Simulation summary

1. double perovskite Sr2SmSbO6, substitutional La on the Sr site (La(Sr)), in the growth limit that most favours this defect: r²SCAN with HSE06 band edges E_form (EF at midgap) -0.17 eV
2. triclinic MgMo3S4 (P-1), interstitial H atom (H(i)): DD-RSH-CAM charge-state transition level (+1/-1) referenced to the VBM 1.55 eV, charge-state transition level (+1/-1) under the CBM 0.32 eV
3. monoclinic Ca2NiRuO6 (C2/m): DFT (r2SCAN) Ni–O nearest-neighbor distance 1.90 angstrom, Ru–O nearest-neighbor distance 1.92 angstrom, Ca–O nearest-neighbor distance 2.27 angstrom
4. keutschite (AgCu2AsS4), substitutional Mo on the As site (Mo(As)): r²SCAN with HSE06 band edges charge-state transition level (+1/0) referenced to the VBM 0.72 eV, donor ionization energy (+1/0) 0.48 eV, acceptor ionization energy (0/-1) 1.11 eV, charge-state transition level (0/-1) under the CBM 0.09 eV